Simulation summary

* Ir<sub>16</sub>NiPt (C2/m): PBEsol longitudinal speed of sound in a polycrystal 5.463 km/s, transverse speed of sound in a polycrystal 3.124 km/s, elastic Debye temperature 429.3 K
* InGaAl8P8Sb2 (C2): PET-OMAD-S+D3(BJ) (machine-learned potential) longitudinal speed of sound in a polycrystal 6.041 km/s, transverse speed of sound in a polycrystal 3.190 km/s, elastic Debye temperature 380.4 K
* ScZrIrAg (F-43m): PET-MAD-S 1.6 (machine-learned potential) longitudinal speed of sound in a polycrystal 4.304 km/s, transverse speed of sound in a polycrystal 1.940 km/s, elastic Debye temperature 246.7 K
* Fe<sub>4</sub>Ta<sub>4</sub>TiV<sub>3</sub> (P2/m): PBEsol longitudinal speed of sound in a polycrystal 5.497 km/s, transverse speed of sound in a polycrystal 2.723 km/s, elastic Debye temperature 381.0 K
* cubic strontium titanium trioxide (Pm-3m): r²SCAN longitudinal speed of sound in a polycrystal 8.328 km/s, transverse speed of sound in a polycrystal 4.888 km/s, elastic Debye temperature 704.9 K; vs expt.: longitudinal speed of sound 8.029 km/s (perovskite, cubic, 298 K, Hill average of single-crystal constants, ultrasonic pulse), transverse speed of sound 4.77 km/s (perovskite, isotropic aggregate), Debye temperature 433 K (oxygen-deficient, n-type)
* cubic cadmium monosulfide (F-43m): PET-OMat-S (machine-learned potential) longitudinal speed of sound in a polycrystal 4.122 km/s, transverse speed of sound in a polycrystal 1.998 km/s, elastic Debye temperature 225.2 K; vs expt.: CdS (P63mc): longitudinal speed of sound 4.47 km/s, transverse speed of sound 1.8 km/s (300 K), Debye temperature 219 K
* MgPt<sub>3</sub> (Pm-3m): PET-OMat-S (machine-learned potential) longitudinal speed of sound in a polycrystal 4.027 km/s, transverse speed of sound in a polycrystal 1.967 km/s, elastic Debye temperature 263.7 K
* Si4CSn2Ge (Cm): PBEsol longitudinal speed of sound in a polycrystal 5.169 km/s, transverse speed of sound in a polycrystal 2.721 km/s, elastic Debye temperature 331.3 K
* Ni<sub>3</sub>Ti<sub>5</sub> (Im-3m): r²SCAN longitudinal speed of sound in a polycrystal 5.380 km/s, transverse speed of sound in a polycrystal 1.847 km/s, elastic Debye temperature 259.4 K
* Al<sub>2</sub>As<sub>8</sub>GaIn<sub>5</sub> (Amm2): PET-OMat-S (machine-learned potential) longitudinal speed of sound in a polycrystal 4.330 km/s, transverse speed of sound in a polycrystal 2.433 km/s, elastic Debye temperature 267.8 K
* HfMo<sub>2</sub>O<sub>10</sub>Zr (P-1): PBEsol (remark: doubtful: it relaxed to a cell whose proportions differ from the given one's by over 8%) longitudinal speed of sound in a polycrystal 3.937 km/s, transverse speed of sound in a polycrystal 2.248 km/s, elastic Debye temperature 288.4 K
* MoSi<sub>2</sub>W<sub>5</sub> (P-4m2): HSE06 longitudinal speed of sound in a polycrystal 5.808 km/s, transverse speed of sound in a polycrystal 3.220 km/s, elastic Debye temperature 436.2 K
* AgCuEuGe<sub>2</sub> (F222): PBEsol longitudinal speed of sound in a polycrystal 4.176 km/s, transverse speed of sound in a polycrystal 2.303 km/s, elastic Debye temperature 288.5 K
* IrO<sub>8</sub>Ru<sub>3</sub> (Immm): PBEsol longitudinal speed of sound in a polycrystal 7.134 km/s, transverse speed of sound in a polycrystal 3.485 km/s, elastic Debye temperature 535.1 K
* Ta8V3Mo (I4mm): PBEsol longitudinal speed of sound in a polycrystal 4.510 km/s, transverse speed of sound in a polycrystal 2.101 km/s, elastic Debye temperature 277.6 K
* CGe<sub>6</sub>Si<sub>2</sub>Sn (Cm): PBEsol longitudinal speed of sound in a polycrystal 5.428 km/s, transverse speed of sound in a polycrystal 3.216 km/s, elastic Debye temperature 386.4 K